First-principles data

DFT-PBE predicts that Sr2RuSnO6 (I4/m) (+1% biaxial strain in the (100) plane) (remark: not the ground state) has a net moment of 0.20 μB/atom. WC predicts that HoAuSn (F-43m) has a net moment of 1.25 μB/atom. vdW-DF2 predicts that CuNi4Co2Fe (#25) has a net moment of 1.00 μB/atom. AM05 gives NbFeBa2O6 (#123) ((110)-plane biaxial strain: -3%, cell clamped out of plane) (remark: not the ground state) a net moment of 0.35 μB/atom. DFT-PBE predicts that ordered Hf0.5Ti0.5VO4 (#3) (+1.6% equibiaxial strain in (001)) has a net moment of 0.17 μB/atom. DFT-PBEsol gives Pb5CoY (#123) a net moment of 0.13 μB/atom. DFT-PBE gives Ag2NiPd (#47) (-0.8% equibiaxial strain in (010)) a net moment of 0.12 μB/atom. DFT-PBEsol gives an ultrathin sheet of Ni2PClBr2 (+3% in-plane uniaxial strain perpendicular to the shortest lattice vector, other dimensions fixed) a net moment of 0.18 μB/atom.